Calculated properties

crystal  space group  method  result
triclinic C14H28CoNa2O20  P-1  r2SCAN+U+rVV10  mean Bader effective charge QB of Na 0.90 e; mean Bader effective charge QB of Co 1.46 e; mean Bader effective charge QB of H 0.55 e; mean Bader effective charge QB of C 0.48 e; mean Bader effective charge QB of O -1.27 e
orthorhombic VRb2IBr5  Imm2  r2SCAN+U+rVV10  ΔHf -1.3 eV atom⁻¹